According to AM05, Hf2Ti2CN3 (space group Pmmm) has a density of states within about 0.2 eV of the Fermi level of 0.337 states/eV per atom.
According to PBEsol, HfTaNb (space group Imma) (on the lattice of HfTaW) has a density of states within about 0.2 eV of the Fermi level of 1.721 states/eV per atom, a Drude plasma energy (mean over directions) of 4.516 eV and a resistivity times mean free path, ρλ (mean over directions) of 7.574 10⁻¹⁶ Ω m².
At the LDA level, tetragonal HfTi3C2N2 (space group P4/mmm) shows a density of states within about 0.2 eV of the Fermi level of 0.324 states/eV per atom.
At the optB88-vdW level, tetragonal Ti2WIn (space group P4/mmm) shows a density of states within about 0.2 eV of the Fermi level of 0.696 states/eV per atom and a mean Fermi velocity of 3.197 10⁵ m/s.
According to mBEEF, tetragonal CaRu2SiP (space group I4mm) has a density of states within about 0.2 eV of the Fermi level of 0.494 states/eV per atom.
According to rSCAN, tetragonal RuCd2 (space group P4/mmm) (remark: doubtful: the cells may be in different spin or electronic states, so their differences needn't come from the stated change) has a density of states within about 0.2 eV of the Fermi level of 0.571 states/eV per atom and a mean Fermi velocity of 5.129 10⁵ m/s.
At the HSE06 level, monoclinic ordered MoSi0.75Ge0.25 (space group C2/m) shows a density of states within about 0.2 eV of the Fermi level of 0.501 states/eV per atom.
According to PBEsol, rhombohedral Mo2Si3C5 (space group R3m) has a density of states within about 0.2 eV of the Fermi level of 0.368 states/eV per atom.